Calculated properties

formula; space group; system; functional; result
Mg2Zn2OTe3; Cm; -; DFT-r2SCAN; formation energy from the elements -0.98 eV per atom
PbHgCu2Se4; I-42m; -; DFT-r2SCAN; "crystallographic density D_x 6.912 g cm⁻³; mean nearest-neighbour distance 2.486 angstrom; cell parameter a 5.903 angstrom; c 11.73 angstrom; average Pb-site bond length (4 nearest neighbors) 2.733 angstrom"
γ-molybdenum monocarbide; P-6m2; biaxially strained by +3% in the (10-10) plane; PET-OMAD-S (machine-learned potential); "strain energy per atom 38.00 meV atom⁻¹; average in-plane stress (σ_xx + σ_yy)/2 (tensile > 0) 18.81 GPa"
AuYBa2O6; Fm-3m; -; optPBE-vdW; frequency of the lowest Γ-point optical mode (negative values denote imaginary frequencies) -31.72 cm⁻¹